C$_{\mathrm{i}}$ diffusion in orthorhombic titanium monosilicide (space group Pnma) (C surrounded by 2 Ti and 3 Si at the rate-determining saddle point for three-dimensional diffusion) was studied in r2SCAN, where its lower local-mode energy ħω_⊥ of carbon transverse to the path (frozen host) equals 62 meV and its higher C vibrational frequency ħω normal to the jump path in a rigid host lattice equals 110 meV.

Within r2SCAN, the C$_{\mathrm{i}}$ defect in hexagonal tantalum nitride (space group P$\bar{6}$m2) (another low-energy site, C takes the site of one N and kicks it out, C with 6 Ta neighbors and 0.03 Å from the nearest ideal N site, host N off-lattice) is found to have a C LVM energy (lowest of 3 modes, fixed host) of 75 meV, an intermediate ħω of the three localized C modes in a rigid host lattice of 77 meV and a highest of the three localised-mode energies of carbon (frozen host) of 83 meV.

C at a vacancy trap site in cubic copper (space group Fm$\bar{3}$m) (C in 5-fold Cu coordination) was studied in r2SCAN, where its C LVM energy (lowest of 3 modes, fixed host) equals 28 meV, its intermediate ħω of the three localized C modes in a rigid host lattice equals 75 meV and its highest of the three localised-mode energies of carbon (frozen host) equals 75 meV.

Within RPBE, C$_{\mathrm{i}}$ diffusion in cubic iron (space group Im$\bar{3}$m) (ferromagnetic, highest transition state on the 3D diffusion path, C with 4 Fe neighbors) is found to have a lower local-mode energy ħω_⊥ of carbon transverse to the path (frozen host) of 82 meV and a higher C vibrational frequency ħω normal to the jump path in a rigid host lattice of 82 meV.

The C$_{\mathrm{i}}$ defect in cubic zirconium nitride (space group Fm$\bar{3}$m) (most stable site, C takes a site of N and pushes that atom out, C next to 1 N, host N displaced off the lattice sites) was studied in r2SCAN, where its C LVM energy (lowest of 3 modes, fixed host) equals 62 meV, its intermediate ħω of the three localized C modes in a rigid host lattice equals 62 meV and its highest of the three localised-mode energies of carbon (frozen host) equals 99 meV.

Within r2SCAN, the C$_{\mathrm{i}}$ defect in cubic rhodium aluminide (space group Pm$\bar{3}$m) (C at its preferred site, with 2 Al and 4 Rh in its coordination shell) is found to have a C LVM energy (lowest of 3 modes, fixed host) of 65 meV, an intermediate ħω of the three localized C modes in a rigid host lattice of 65 meV and a highest of the three localised-mode energies of carbon (frozen host) of 112 meV.

Within r2SCAN, C bound to the Co vacancy in cubic cobalt aluminide (space group Pm$\bar{3}$m) (C coordinated by 1 Co and 4 Al) (remark: run without spin, though r2SCAN would give the crystal moments) is found to have a C LVM energy (lowest of 3 modes, fixed host) of 41 meV, an intermediate ħω of the three localized C modes in a rigid host lattice of 67 meV and a highest of the three localised-mode energies of carbon (frozen host) of 67 meV.

C bound to the Al vacancy in tetragonal copper dialuminide (space group I4/mcm) (C in 4-fold Al coordination) was studied in r2SCAN, where its C LVM energy (lowest of 3 modes, fixed host) equals 58 meV, its intermediate ħω of the three localized C modes in a rigid host lattice equals 60 meV and its highest of the three localised-mode energies of carbon (frozen host) equals 90 meV.

Within r2SCAN, C at a vacancy trap site in hexagonal ruthenium (space group P6$_{3}$/mmc) (C in 5-fold Ru coordination) is found to have a C LVM energy (lowest of 3 modes, fixed host) of 40 meV, an intermediate ħω of the three localized C modes in a rigid host lattice of 77 meV and a highest of the three localised-mode energies of carbon (frozen host) of 82 meV.